[DFT-PBEsol] (110) Sn4BiTe5 surface (I4/m), 21.1 Å thick film: surface energy = 0.3 J m-2
[OFR2] (100) NaMg2AlS4 surface (I-42m), 15.0 Å thick film (remark: doubtful: it includes the strain energy of another functional's geometry): surface energy = 0.8 J m-2
[DFT-PBEsol] TiNiSb (F-43m), (110) surface, 10.4 Å film: surface energy = 1.3 J m-2
[vdW-DF2] (10-11) Co2NiCu2 surface (R-3m), 6.4 Å thick film (remark: doubtful: it includes the strain energy of another functional's geometry): surface energy = 1.8 J m-2
[HSE12s+SOC] (110) fluorite-type PtSn2 surface, 11.4 Å thick film (remark: doubtful: it includes the strain energy of another functional's geometry): surface energy = 0.7 J m-2
[DFT-r2SCAN] PtNiAgAl3 (P3m1), (11-20) surface, 8.6 Å film: surface energy = 1.3 J m-2
[rMS-RPBEl] Ti2FeIr (Fm-3m), (110) surface, 6.4 Å film (remark: doubtful: it includes the strain energy of another functional's geometry): surface energy = 2.3 J m-2
[DFT-r2SCAN] (010) La2RhSn4 surface (Amm2), 4.6 Å thick film: surface energy = 1.0 J m-2
[DFT-r2SCAN] RuNi2Cu (R3m), (11-20) surface, 3.8 Å film: surface energy = 2.3 J m-2
[HISS] (010) AgNi2GaF8 surface (Cmmm), 10.1 Å thick film (remark: doubtful: it includes the strain energy of another functional's geometry): surface energy = 0.3 J m-2
[DFT-PBEsol] (100) FeTi2Si2 surface (P4/mbm), 6.0 Å thick film (remark: doubtful: the cells may be in different spin or electronic states, so their differences needn't come from the stated change): surface energy = 2.6 J m-2
[DFT-PBEsol] (001) VFe2Pd6 surface (Fmmm), 11.5 Å thick film (remark: doubtful): surface energy = 2.0 J m-2
[DFT (LDA)] (110) Ru4RhPt3 surface (P4mm), 9.5 Å thick film (remark: doubtful: it includes the strain energy of another functional's geometry): surface energy = 3.3 J m-2
[MS-PBEl] discandium carbide (Sc2C) (P-3m1), (10-10)-oriented surface, 11.4 Å thick film (remark: doubtful: it includes the strain energy of another functional's geometry): surface energy = 1.6 J m-2
[DFT (LDA)] (010) Ni3AgSn2Bi surface (Cm), 8.3 Å thick film (remark: doubtful: it includes the strain energy of another functional's geometry): surface energy = 1.1 J m-2
[PET-MAD-S 1.6 (machine-learned potential)] (11-20) YZr3C2S2 surface (P3m1), 5.2 Å thick film: surface energy = 2.1 J m-2